hydrogen-terminated silicon (100)-(2×1) with singly capped dimer atoms and 3.4 × 10¹⁴ cm⁻² of chlorine in place of hydrogen, recoil ejection of Cl from the surface, kick along the outward normal to the Cl atom, which has 1 Cl-Si bond to the surface and is outermost, 1.18 nm² cell at 0 K; r²SCAN molecular dynamics (remark: this method missed its lab check on differences between elements' cohesive energies; from the kinematics of one elastic head-on hit from behind, so not a sputtering threshold); minimum He ion energy to give the threshold recoil: 13.6 eV; minimum Ne ion energy to give the threshold recoil: 5.37 eV; minimum Ar ion energy to give the threshold recoil: 4.98 eV; minimum Kr ion energy to give the threshold recoil: 5.94 eV; minimum Xe ion energy to give the threshold recoil: 7.42 eV; minimum electron energy to give the threshold recoil: 74.8 keV
initially bare TiN(100), then modified (N replaced by O: 5.6 per nm²), recoil ejection of O from the surface, kick along the outward normal to the O atom, which has 5 O-Ti bonds to the surface and lies 0.16 Å below the highest atom, 0.71 nm² cell at 0 K; r²SCAN molecular dynamics (remark: not checked against measurements; from the kinematics of one elastic head-on hit from behind, so not a sputtering threshold); minimum He ion energy to give the threshold recoil: 14.2 eV; minimum Ne ion energy to give the threshold recoil: 9.21 eV; minimum Ar ion energy to give the threshold recoil: 11.1 eV; minimum Kr ion energy to give the threshold recoil: 16.9 eV; minimum Xe ion energy to give the threshold recoil: 23.5 eV; minimum electron energy to give the threshold recoil: 62.4 keV